First-principles data

reaction MoOCl4(g) + 4/3 (CH3)2NNH2(g) → Mo(s) + 4/3 CH3NCH2(g) + 2/3 N2(g) + 1/2 O2(g) + 4 HCl(g)
functional: CCSD(T) with measured sublimation enthalpies
298 K reaction enthalpy: 1.63 eV

the reaction RuOF4(g) + 3 CH3OH(g) → Ru(s) + 2 CF2O(g) + CO2(g) + 6 H2(g)
functional: ωB97M(2) with measured sublimation enthalpies
remark: the same calculation in ωB97M-V missed its lab check
298 K reaction enthalpy: -2.27 eV